* spinel ZnCr$_{2}$Se$_{4}$, neutral Se vacancy, 28-atom supercell: DFT-LDA (remark: doubtful: the moment doesn't fit the electron count, so bands are partly filled on this k-mesh) total magnetic moment per cell 25.87 μ_B, maximum spin magnetic moment on a single atom 3.685 μ_B
* α-beryllium iodide, B replacing Be, B doping level: 25%: r2SCAN+D3(BJ) (remark: doubtful) total magnetic moment per cell 0.993 μ_B
* HfZrO4 [Pmn21], neutral Zr vacancy, 24-atom cell: r2SCAN meta-GGA total magnetic moment per cell 4.002 μ_B, maximum spin magnetic moment on a single atom 0.689 μ_B
* lead selenite [P2$_{1}$/m], Au replacing Pb, site fraction 1/6: rVV10 total magnetic moment per cell 1 μ_B, maximum spin magnetic moment on a single atom 0.436 μ_B
* berndtite (tin(IV) sulfide) [P$\bar{3}$m1], Sb replacing Sn, site fraction 1/9: r2SCAN meta-GGA (remark: doubtful) total magnetic moment per cell 0.481 μ_B, maximum spin magnetic moment on a single atom 0.077 μ_B
* B20 cobalt monosilicide [P2$_{1}$3], neutral Si vacancy, 32-atom supercell: DFT (PBE) (remark: doubtful: the moment doesn't fit the electron count, so bands are partly filled on this k-mesh) total magnetic moment per cell 3.818 μ_B, maximum spin magnetic moment on a single atom 0.340 μ_B
* geikielite (MgTiO3) [R-3], P substituting for O, 8.33% P: PBEsol+U total magnetic moment per cell 0.999 μ_B, maximum spin magnetic moment on a single atom 0.346 μ_B
* Mg2SnSiO6 [R3], Al substituting for Si, 1 in 4: r2SCAN+D3(BJ) total magnetic moment per cell 0.978 μ_B, maximum spin magnetic moment on a single atom 0.064 μ_B